Simulation summary

* rutile TiO2 with 2 Al for Ti and 1 O vacancy in 8 formula units, lowest arrangement found, (001) film at -2% biaxial strain, space group Cm: r2SCAN+rVV10 (remark: not checked against measurements) Ti effective coordination number 5.4, largest deviation of Ti from its ideal lattice site 0.42 Å, largest deviation of O from its ideal lattice site 0.28 Å
* Ti-substituted Pbca HfO2 (antipolar orthorhombic), Ti/(all cations) = 6.25%, in-plane cell vectors of the polar phase's (001) plane scaled by -2% biaxial strain, own orientation of lowest energy, one special quasi-random Hf30Ti2O64 cell: r2SCAN+rVV10 effective coordination number of titanium 6.3, average length of bonds to Ti 2.042 Å, effective coordination number of hafnium 6.8, average length of bonds to Hf 2.132 Å, effective coordination number of oxygen 3.4, average length of bonds to O 2.123 Å
* rutile TiO2 with 1 Ti replaced by B and 1 O by F in a supercell of 8 formula units, minimum-energy configuration among those examined, symmetry P1, at zero applied stress: r2SCAN+rVV10 (remark: not checked against measurements) Ti effective coordination number 5.6, largest deviation of Ti from its ideal lattice site 0.17 Å, largest deviation of O from its ideal lattice site 0.28 Å, largest deviation of F from its ideal lattice site 0.14 Å
* Ruddlesden-Popper-type Sr3Ti2O7, (001) film clamped to the lattice of LaNiO3, space group Ccce: r2SCAN+rVV10 (remark: not checked against measurements) Ti effective coordination number 5.9, largest deviation of Ti from its ideal lattice site 0.03 Å, largest deviation of O from its ideal lattice site 0.14 Å
* defective SrTiO3 in the perovskite structure with 1 O vacancy and 1 Ti-site Zn per 4 f.u., lowest-energy arrangement identified, zero stress, space group Cm (No. 8): r2SCAN+rVV10 (remark: not checked against measurements; its symmetry isn't settled) Ti effective coordination number 5.5, largest deviation of Ti from its ideal lattice site 0.17 Å, mean Zn–X distance (X = bonded atom) 2.007 Å, d_min of Zn bonds 1.949 Å, Zn effective coordination number 4.4, largest deviation of Zn from its ideal lattice site 0.10 Å
* perovskite-structured SrTiO3, biaxially strained (111) film, ε = -3%, space group C2/m: r2SCAN+rVV10 (remark: not checked against measurements) Ti effective coordination number 6, largest deviation of Ti from its ideal lattice site 0.00 Å, largest deviation of O from its ideal lattice site 0.21 Å
* monoclinic P21/c HfO2 doped with 9.38% Ti on the cation sites, relaxed lattice parameters and positions (zero stress), one Hf29Ti3O64 SQS, no configurational averaging: r2SCAN+rVV10 effective coordination number of titanium 5.8, average length of bonds to Ti 2.010 Å, effective coordination number of hafnium 6.7, average length of bonds to Hf 2.122 Å, effective coordination number of oxygen 3.4, average length of bonds to O 2.112 Å
* (001) TiO2/SnO2 SL (anatase), 2 and 2 cation planes in turn, stress-free, space group Pmma: r2SCAN+rVV10 (remark: not checked against measurements) Ti effective coordination number 6, largest deviation of Ti from its ideal lattice site 0.12 Å, largest deviation of O from its ideal lattice site 0.19 Å
* P42/nmc tetragonal ZrO2 containing 6.25% titanium on the metal sites, in-plane cell vectors of the polar phase's (111) plane scaled by +2% biaxial strain, own orientation of lowest energy, one special quasi-random Zr30Ti2O64 cell: r2SCAN+rVV10 (remark: the tetragonal cell is distorted, and is tetragonal only on average) effective coordination number of titanium 4.9, average length of bonds to Ti 1.932 Å, effective coordination number of zirconium 6.3, average length of bonds to Zr 2.139 Å, effective coordination number of oxygen 3.1, average length of bonds to O 2.122 Å
* tetragonal (P42/nmc) HfO2 with Ti on 3.12% of the cation sites, stress-free, one quasi-random Hf31TiO64 cell: r2SCAN+rVV10 effective coordination number of titanium 4.1, average length of bonds to Ti 1.878 Å, effective coordination number of hafnium 6.6, average length of bonds to Hf 2.136 Å, effective coordination number of oxygen 3.2, average length of bonds to O 2.126 Å
* rutile TiO2 with 1 Ti replaced by V and 1 O by N in a supercell of 8 formula units, lowest-energy arrangement identified, zero stress, space group Cm (No. 8): r2SCAN+rVV10 (remark: not checked against measurements) Ti effective coordination number 5.8, largest deviation of Ti from its ideal lattice site 0.14 Å, largest deviation of O from its ideal lattice site 0.09 Å, largest deviation of N from its ideal lattice site 0.09 Å
* Ti-substituted Pbca Hf0.5Zr0.5O2 (antipolar orthorhombic), Ti/(all cations) = 6.25%, in-plane cell vectors of the polar phase's (001) plane scaled by -2% biaxial strain, own orientation of lowest energy, one special quasi-random Hf15Zr15Ti2O64 cell: r2SCAN+rVV10 effective coordination number of titanium 6.3, average length of bonds to Ti 2.041 Å, effective coordination number of hafnium 6.8, average length of bonds to Hf 2.134 Å, effective coordination number of zirconium 6.8, average length of bonds to Zr 2.146 Å
* zinc blende Al0.67Sc0.33N with Mg on 8.33% of the cation sites and Ti on 8.33% of the cation sites, stress-free, one quasi-random Al24Sc16Ti4Mg4N48 cell: r2SCAN+rVV10 effective coordination number of titanium 3.9, average length of bonds to Ti 1.923 Å, effective coordination number of nitrogen 3.8, average length of bonds to N 1.965 Å
* O-site co-substituted CaTiO3 perovskite (1 N + 1 F, 8-f.u. cell), minimum-energy configuration among those examined, symmetry P1, at zero applied stress: r2SCAN+rVV10 (remark: not checked against measurements) Ti effective coordination number 5.8, largest deviation of Ti from its ideal lattice site 0.18 Å, largest deviation of O from its ideal lattice site 0.49 Å, largest deviation of N from its ideal lattice site 0.48 Å, largest deviation of F from its ideal lattice site 0.52 Å
* Ruddlesden-Popper Ba2TiO4, stress-free, space group Cmcm: r2SCAN+rVV10 (remark: not checked against measurements; functionals give different space groups) Ti effective coordination number 5.8, largest deviation of Ti from its ideal lattice site 0.05 Å, largest deviation of O from its ideal lattice site 0.09 Å
* O-deficient perovskite CaTiO3 with 1 O-site vacancy and 2 O-site N per 8 f.u., minimum-energy configuration among those examined, symmetry P1, at zero applied stress: r2SCAN+rVV10 (remark: not checked against measurements) Ti effective coordination number 5.6, largest deviation of Ti from its ideal lattice site 0.18 Å, largest deviation of O from its ideal lattice site 0.59 Å, largest deviation of N from its ideal lattice site 0.46 Å